Simulation summary

SrTiIrAl (F-43m)
functional: DFT (r2SCAN)
conduction-band effective mass: 0.37 m_e

SrPbW2O8 (I-4)
functional: DFT (PBEsol)
conduction-band effective mass: 1.42 m_e

Al5Ga3N8 (C222)
functional: DFT-LDA
conduction-band effective mass: 0.33 m_e

Y3ScBi4O12 (Pm)
functional: mTASK
conduction-band effective mass: 0.98 m_e

BaAl2ZrO6 (P4/mmm)
functional: DFT (PBEsol)
conduction-band effective mass: 0.59 m_e

CS2 (Pa-3)
functional: HSE06+D3
conduction-band effective mass: 2.84 m_e

C9H3F2NO2S (C2/c)
functional: HSE12
conduction-band effective mass: 5.15 m_e

β-tridymite SiO2 (P63/mmc), +2.25% shear strain between [11-20] and [0001]
functional: mTASK
conduction-band effective mass: 0.58 m_e
measured: SiO2 (amorphous): electron mass = 0.5 m_e (film, tunnelling effective mass, thermally grown thin oxide, Fowler-Nordheim tunnelling)